formula; symmetry; theory; volume dependence of the magnetic moment, ∂ln m/∂ln V; bulk modulus [GPa]
Ag2Mn3S6; C2/m, no. 12; r2SCAN; 0.06; 42.2